Formula  Symmetry  Case  Functional  Volume [Å³/atom]
ZrAu  P4/nmm  -  r2SCAN  19.9
tetragonal CuO2Sr  -  +3.6% uniaxial strain along [110]  PBEsol  13.2
Nb4ZnAlC2  P-6m2  -  N12  14.3
F6NO2Pt  Cmmm, #65  at 3 GPa  rVV10  11.9